Co/Au(100) (single adatom) was studied in r2SCAN+rVV10, where its energy change when the adatom swaps with a surface atom equals -0.115 eV.